Calculated properties

Task: estimate the GGA-PBEsol result for Ba2UCoO6 (Fm-3m).
Answer: Poisson's ratio (Hill average) 0.323, longitudinal speed of sound in a polycrystal 5.052 km/s, transverse speed of sound in a polycrystal 2.582 km/s and elastic Debye temperature 356.2 K

Task: estimate the r²SCAN result for Au1 N1 Zr3 (Pm3̄m, No. 221).
Answer: Poisson's ratio (Hill average) 0.292, longitudinal speed of sound in a polycrystal 5.516 km/s, transverse speed of sound in a polycrystal 2.988 km/s and elastic Debye temperature 381.8 K

Task: estimate the GGA-PBEsol result for Al2 Ni1 Pt5 (I4/mmm, No. 139).
Answer: Poisson's ratio (Hill average) 0.310, longitudinal speed of sound in a polycrystal 4.883 km/s, transverse speed of sound in a polycrystal 2.563 km/s and elastic Debye temperature 353.9 K

Task: estimate the MACE-MPA-0 (machine-learned potential) result for Co1 O6 Sr2 U1 (Fm3̄m, No. 225).
Answer: Poisson's ratio (Hill average) 0.366, longitudinal speed of sound in a polycrystal 4.761 km/s, transverse speed of sound in a polycrystal 2.188 km/s and elastic Debye temperature 302.0 K

Q: What does GGA-PBEsol give for K2YO6I (Fm-3m)?
A: The Poisson's ratio (Hill average) is 0.241, the longitudinal speed of sound in a polycrystal is 6.984 km/s, the transverse speed of sound in a polycrystal is 4.078 km/s and the elastic Debye temperature is 560.6 K.

Q: What does r²SCAN give for ordered LaCo₂Si₀.₅Ge₀.₅N (Amm2, No. 38)?
A: The Poisson's ratio (Hill average) is 0.279, the longitudinal speed of sound in a polycrystal is 5.769 km/s, the transverse speed of sound in a polycrystal is 3.192 km/s and the elastic Debye temperature is 436.2 K.

Task: estimate the GGA-PBEsol result for As1 Na1 Sr1 (F4̄3m, No. 216).
Answer: Poisson's ratio (Hill average) 0.264, longitudinal speed of sound in a polycrystal 4.025 km/s, transverse speed of sound in a polycrystal 2.279 km/s and elastic Debye temperature 241.9 K

Q: What does GGA-PBEsol give for Al1 Au1 Ti1 (F4̄3m, No. 216)?
A: The Poisson's ratio (Hill average) is 0.305, the longitudinal speed of sound in a polycrystal is 5.037 km/s, the transverse speed of sound in a polycrystal is 2.666 km/s and the elastic Debye temperature is 336.3 K.